crystal  symmetry  system  theory  computed energy gap [eV]
SiTe$_2$ (silicon ditelluride)  #14  freestanding sheet, 2-layer slab  HSE06+D3  1.93
BaPdTe  -  (110) thin film, about 11 Å thick, orientation given in the ordered crystal's axes, with calcium in place of the outermost barium  HISS  1.37
Sc$_2$BiS  #166  -  PBEsol  0.00
MgPt$_2$Al(100) surface  #139  10.2 Å thick film  PBEsol  0.00